Relaxed structures from a DFT study of a free-standing 1.23 nm diameter [001] nanowire of TiSi2 (Cmcm); 30 atoms per repeat

They can include metastable forms, forms that only their symmetry keeps from distorting, and reference structures, such as a clean host or a free molecule. Many lattices were held, and may come from another functional.

A wire (20 Si and 10 Ti atoms), relaxed in PBEsol:
30
Lattice="3.5661 0 0 0 22.8 0 0 -11.4 19.7454" pbc="T F F"
Ti 0.892 5.7 4.271
Si 2.675 3.837 4.604
Si 2.675 7.562 4.604
Si 0.892 3.918 6.134
Si 0.892 7.482 6.134
Ti 2.675 5.7 6.775
Ti 2.675 2.306 6.866
Ti 2.675 9.094 6.866
Si 0.892 2.158 8.74
Si 0.892 5.7 8.745
Si 0.892 9.242 8.74
Si 2.675 0.484 8.751
Si 2.675 3.957 8.8
Si 2.675 7.443 8.8
Si 2.675 10.916 8.751
Ti 0.892 0.586 10.658
Ti 0.892 10.814 10.658
Ti 0.892 3.972 10.763
Ti 0.892 7.429 10.763
Si 2.675 2.187 11.345
Si 2.675 5.7 11.332
Si 2.675 9.213 11.345
Si 0.892 2.03 12.889
Si 0.892 9.37 12.889
Si 0.892 5.7 13.006
Ti 2.675 3.937 13.376
Ti 2.675 7.463 13.376
Si 2.675 5.7 15.26
Si 0.892 4.095 15.469
Si 0.892 7.305 15.469

A wire (20 Si and 10 Ti atoms), relaxed in r2SCAN:
30
Lattice="3.5661 0 0 0 22.8 0 0 -11.4 19.7454" pbc="T F F"
Ti 0.892 5.7 4.201
Si 2.675 3.822 4.531
Si 2.675 7.578 4.531
Si 0.892 3.909 6.035
Si 0.892 7.491 6.035
Ti 2.675 5.7 6.742
Ti 2.675 2.32 6.845
Ti 2.675 9.08 6.845
Si 2.675 0.467 8.717
Si 0.892 2.144 8.727
Si 0.892 5.7 8.729
Si 0.892 9.256 8.727
Si 2.675 10.933 8.718
Si 2.675 3.96 8.796
Si 2.675 7.44 8.796
Ti 0.892 0.576 10.636
Ti 0.892 10.824 10.637
Ti 0.892 3.959 10.774
Ti 0.892 7.441 10.774
Si 2.675 2.161 11.398
Si 2.675 5.7 11.373
Si 2.675 9.239 11.398
Si 0.892 1.993 12.912
Si 0.892 9.407 12.912
Si 0.892 5.7 13.031
Ti 2.675 3.912 13.421
Ti 2.675 7.488 13.421
Si 2.675 5.7 15.281
Si 0.892 4.163 15.618
Si 0.892 7.237 15.618
